[r2SCAN meta-GGA] monoclinic CaMg3Cd2Bi2Sb2 in P2/m, no. 10: crystallographic density Dx = 5.83 g cm⁻³, ΔE vs. competing phases = 38 meV/atom, cohesive energy Ec = 2.36 eV per atom, DOS at EF = 0.04 per eV per atom
[r2SCAN meta-GGA] trigonal InIrO in P-3, no. 147: crystallographic density Dx = 12.48 g cm⁻³, ΔE vs. competing phases = 125 meV/atom, cohesive energy Ec = 5.07 eV per atom, DOS at EF = 0.44 per eV per atom
[r2SCAN meta-GGA] orthorhombic TiInC in Cmcm, no. 63: crystallographic density Dx = 6.26 g cm⁻³, ΔE vs. competing phases = 212 meV/atom, cohesive energy Ec = 5.34 eV per atom, DOS at EF = 0.31 per eV per atom
[r2SCAN+rVV10] PbSnSe3 in Pnma: crystallographic density Dx = 6.96 g cm⁻³, ΔE vs. competing phases = 6 meV/atom, cohesive energy Ec = 3.46 eV per atom
[r2SCAN meta-GGA] monoclinic BiRuSiO5 in C2/c, no. 15: crystallographic density Dx = 7.25 g cm⁻³, ΔE vs. competing phases = 124 meV/atom, cohesive energy Ec = 5.22 eV per atom
[r2SCAN+rVV10] Li2SnTe3 in Cmc21: crystallographic density Dx = 4.41 g cm⁻³, ΔE vs. competing phases = 32 meV/atom, cohesive energy Ec = 3.01 eV per atom
[r2SCAN+U] monoclinic Cu7PtO6 in C2/m, no. 12: crystallographic density Dx = 7.09 g cm⁻³, ΔE vs. competing phases = 41 meV/atom
[r2SCAN meta-GGA] rhombohedral Ti2Ga2N in R-3m, no. 166: crystallographic density Dx = 5.87 g cm⁻³, ΔE vs. competing phases = 54 meV/atom, cohesive energy Ec = 5.00 eV per atom, DOS at EF = 0.48 per eV per atom